Computed values

When a substitutional Ni impurity at the Ti site in anatase TiO₂ (I4₁/amd, tetragonal) (charge -1, spin 1/2, about D2d symmetry, nucleus: Ti with 6 O at 1.85 to 1.99 Å, 3.75 Å from the atom with the most spin, mean of 4 alike) is calculated with HSE06 hybrid DFT (remark: hardly checked against measurements for such a metal), the principal titanium-47 hyperfine parameter closest to zero is -0.26 MHz, the intermediate-magnitude principal value of the ⁴⁷Ti hyperfine tensor is -0.66 MHz, the principal titanium-47 hyperfine parameter of greatest magnitude is -1.32 MHz and the core contribution to A_iso(⁴⁷Ti) is 0.70 MHz. When a substitutional Mn impurity at the Ti site in tetragonal SrTiO₃ (charge -1, spin 2, about C1 symmetry, nucleus: Ti with 6 O at 1.83 to 2.04 Å, 3.91 Å from the atom with the most spin) is calculated with HSE06 hybrid DFT (remark: hardly checked against measurements for such a metal; some of the distortion may be the host's own), the principal titanium-47 hyperfine parameter closest to zero is -0.66 MHz, the intermediate-magnitude principal value of the ⁴⁷Ti hyperfine tensor is -0.68 MHz, the principal titanium-47 hyperfine parameter of greatest magnitude is -1.35 MHz and the core contribution to A_iso(⁴⁷Ti) is 0.34 MHz. When Ti on Hf's site next to a vacancy of Si in HfSiO4 (I41/amd) (charge -3, spin 1/2, about Cs symmetry, nucleus: Ti with 6 O at 1.75 to 2.39 Å, part of the defect, 3.73 Å from the atom with the most spin) is calculated with HSE06 hybrid DFT (remark: transition-metal guests' couplings missed their lab check), the principal titanium-47 hyperfine parameter closest to zero is -0.08 MHz, the intermediate-magnitude principal value of the ⁴⁷Ti hyperfine tensor is 0.21 MHz, the principal titanium-47 hyperfine parameter of greatest magnitude is 0.34 MHz and the core contribution to A_iso(⁴⁷Ti) is 0.08 MHz.